Calculated properties

We ran r2SCAN on RuW$_{3}$Ni$_{2}$Cu$_{2}$Al$_{8}$ (Fmmm, No. 69) and found that its mean interatomic distance between tungsten and its 14 nearest neighbouring atoms is 2.814 angstrom.